PBE predicts that a (100)-oriented surface of Ge1 Si1 W1 (space group No. 107) (8.2 Å film) has a work function of 4.83 eV.
PBE predicts that a (110) thin film of Au1 Pt1 (about 8 Å thick, with Ti for the outermost Au) has a work function of 4.83 eV.
PBEsol gives a (001) film of Pd (about 10 Å thick) a work function of 5.21 eV.
PBEsol gives a (11-20)-oriented surface of C1 Si3 (space group No. 156) (8.5 Å film) a work function of 4.79 eV.